Calculated properties

| crystal | space group | system | theory | remark | result |
|---|---|---|---|---|---|
| trigonal lithium metaniobate | - | Ga dopant on a Nb site | HSE06 | the host's gap is unsure | (+3/+2) triple donor level above the valence band 1.42 eV; (+3/+2) triple donor level below the conduction band 3.81 eV; (+2/-2) transition level above the valence band 1.70 eV; (+2/-2) transition level below the conduction band 3.53 eV |
| single In adatom on H-terminated Si(111) (one H per surface Si atom) | - | no reaction with the surface | HSE06+D3(BJ)//r2SCAN+rVV10 | the same calculation in r2SCAN+rVV10 missed its lab check; the program warned about an electronic state | E_b = E_slab + E_atom − E_slab+atom 0.97 eV |
| unsupported 5-cation-layer ZrO2 (100) slab cleaved from the antipolar Pbca phase | - | orientation given in the axes of a 10.1 × 5.3 × 5.1 Å cell, both faces clean | one-shot HSE06 on r2SCAN+rVV10 orbitals and geometries | this method missed its lab check; it may have no barrier to the lower form; only metastable; the k-mesh can miss a band edge | bulk-based ionization potential (IP) of the surface with higher E_vac 8.51 eV; ionization energy (IE) from the bulk VBM to the lower of the two faces' vacuum levels 8.44 eV |
| indium gallium zinc oxide | P2/m | Pt dopant on a Ga site, Ga and Zn ordered in rows, charge +2, spin 1/2, about C1 symmetry, nucleus: Ga with 5 O at 1.85 to 2.17 Å, 3.42 Å from the atom with the most spin | PBEsol on HSE06 geometries | - | C_Q(⁶⁹Ga) 20.7 MHz; ∫(ρ↑ − ρ↓) dV over the atom's Voronoi cell 0.009 electrons |
| second transition state in the aqueous cleavage of the Ti-N bond of Ti(OH)3-NHTi(OH)3 (a cluster model of the oxidised surface of a nitride of Ti) by Cl⁻ | - | 3 further explicit waters, etchant at 1 mol/L, a path on which the metal first binds the new group; at this point: 2 H transfers | ωB97M-V/SMD//B3LYP-D4 | - | bond order (Wiberg) of the Ti–N linkage to the departing fragment 0.43; IAO-derived charge of the titanium center 1.41 e; leaving N atom charge (IAO) -0.99 e |
| polar orthorhombic (Pca21) HfO2 with Dy on 6.25% of the cation sites and compensating vacancies on 1.56% of the O sites | - | stress-free, one quasi-random Hf30Dy2O63 cell, uniform polarization reversal through the tetragonal structure | PBEsol | the same calculation in r2SCAN+rVV10 missed its lab check; the tetragonal structure is distorted; real films switch at far lower fields | intrinsic coercive field from the maximum slope of the switching path, forward 15.5 MV/cm; homogeneous-switching coercive field from the path's steepest slope, backward 11.9 MV/cm |
| substrate-free HfO2 film with a thickness of 6 cation layers, cut parallel to the (011) plane of the polar Pca21 crystal | - | polar axis: c, adsorbates: none | one-shot HSE06 on r2SCAN+rVV10 orbitals and geometries | not checked against measurements | ΔE_bulk of the parent phase relative to the m-phase (P21/c) 71.9 meV per cation |
| columbium | Im-3m | (123)[-1-11] shear loading, all other σ_ij = 0 | PBEsol | - | shear stress (true) at 14% applied shear strain 5.59 GPa; shear stress (true) at 17.5% applied shear strain 6.71 GPa; shear stress (true) at 19.2% applied shear strain 7.01 GPa; shear stress (true) at 21% applied shear strain 7.09 GPa; shear stress (true) at 22.8% applied shear strain 6.89 GPa; shear stress (true) at 24.5% applied shear strain 6.36 GPa |